Crystal, Space group, Case, Theory, Result
Si6TaTiV, P2, -, PET-MAD-S 1.6 (machine-learned potential), "Voigt–Reuss–Hill shear modulus 134.5 GPa; VRH-averaged elastic modulus E 314.2 GPa; Poisson's ratio (Voigt–Reuss–Hill average) 0.168; polycrystalline P-wave velocity 7.420 km s⁻¹; speed of sound (shear waves, polycrystal) 4.687 km s⁻¹; Debye temperature Θ_D from the average sound velocity 644.7 K"
ScPb2TaO6, Pmm2, -1% uniaxial strain along [001], DFT (PBE), cell parameter a 4.056 Å; cell length b 8.217 Å; c 4.237 Å; density 8.659 g/cm3; mean nearest-neighbor separation 2.064 Å; shortest Sc–neighbor distance in the first coordination shell 2.005 Å
AsCrILi, P3m1, -, DFT (PBE), frequency of the lowest Γ-point optical mode (negative values denote imaginary frequencies) 80.93 cm^-1
GaInSSe, P-6m2, -3% uniaxial strain parallel to [1-100], PBE+D3(BJ), frequency of the lowest Γ-point optical mode (negative values denote imaginary frequencies) 17.60 cm^-1
MgCdZn2Te4, Pm, -, DFT (PBEsol), Te-site bond length averaged over the 4 nearest neighbours 2.718 Å
TiW, R-3m, -, DFT (PBEsol), cell volume per atom 16 Å3/atom
Ta2O4S, C2/m, at 1.5 GPa, DFT (PBEsol), cell parameter a 8.368 Å; cell length b 7.323 Å; c 5.903 Å; density 5.293 g/cm3; mean nearest-neighbor separation 1.957 Å; shortest O–neighbor distance in the first coordination shell 1.862 Å
matlockite-type SrFCl, P4/nmm, -, rev-vdW-DF2, electron effective mass m* 0.55 m₀
cubic O3PbTi, Pm-3m, -, LDA (VWN), m_h* (harmonic average over directions) 0.415 m₀
Li2O6TeTi, Pmm2, -, DFT (PBE), E_f -1.8 eV atom⁻¹
VTiTaC3, I4mm, +0.8% biaxial strain in the (001) plane, DFT (PBEsol), cell parameter a 3.073 Å; c 12.82 Å; density 8.662 g/cm3; mean nearest-neighbor separation 2.088 Å; shortest Ti–neighbor distance in the first coordination shell 2.066 Å; d_max from Ti to its first coordination shell 2.205 Å
AgAl3Cu, P2/m, -0.5% uniaxial strain parallel to [100], DFT (PBEsol), cell volume per atom 16 Å3/atom